Simulation summary

[r2SCAN+rVV10] clean Al(111) surface, surface Al atom (bonded to 6 Al, and to N of the adsorbate; 0.3 Å above the adsorbate-free surface's top heavy atom) beside intact adsorbed NH3, surface concentration Γ = 0.91 nm⁻²: Al–Al bond length = 2.84 Å, d(Al–N_ads) = 2.09 Å